Calculated properties

HSE06 gives LuAP [P6$_3$/mmc, hexagonal] a magnetization M of 0.0 Bohr magnetons per atom.
r2SCAN+rVV10 gives DySi₃O [P3̄m1] (remark: 4f moments left out) a magnetization M of 0.0 Bohr magnetons per atom.
r2SCAN gives AuAlGeSe$_4$ [I$\bar{4}$, tetragonal] an enthalpy of formation of -0.5 eV/atom.
r2SCAN predicts that GaRh$_3$O$_6$ [R$\bar{3}$, rhombohedral] has a K$_0$ of 244 GPa.